[PBEsol] HfZrMo4O16 (space group C2) (remark: doubtful): directionally averaged hole effective mass (harmonic mean) = 2.052 m₀
[LAK] anticotunnite Li₂O, under 12 GPa: directionally averaged hole effective mass (harmonic mean) = 1.571 m₀
[r2SCAN] Sr2ZrO2Se2 (space group I4/mmm): directionally averaged hole effective mass (harmonic mean) = 0.445 m₀, median optical excitation energy = 6.421 eV
[LDA] trigonal SrZrWO₆ (space group P312, #149) (remark: doubtful): directionally averaged hole effective mass (harmonic mean) = 3.062 m₀